- V_O + 2H defect close to the HfO2/Ge(001) interface, depth 0.4 Å into a-HfO2 above interface 1, the upper Ge(001) face: r2SCAN (remark: one site in one model; one charge is only metastable; the passivant doesn't stay bonded at the defect; includes a wider rearrangement of the stack; an unsure charge correction; the same calculation in HSE06 missed its lab check) ε(+4/+3) − E_VBM, Ge -0.43 eV, ε(+4/+2) − E_VBM, Ge -0.43 eV